| compound | case | theory | length of the Ti-Cl bond being cleaved [angstrom] | bond order (Mayer) of the Ti–Cl bond undergoing cleavage | length of the Si-H bond being cleaved [angstrom] | bond order (Mayer) of the Si–H bond undergoing cleavage | r(Ti–H) for the bond being formed [angstrom] | Mayer bond index for the forming Ti-H bond |
|---|---|---|---|---|---|---|---|---|
| TS for the homogeneous vapor-phase exchange of ligands that converts Ti(CH3)Cl3 and SiH2Cl2 into TiH(CH3)Cl2 and SiHCl3 | singlet PES | ωB97X-D3(BJ) | 2.61 | 0.37 | 2.12 | 0.17 | 1.69 | 0.79 |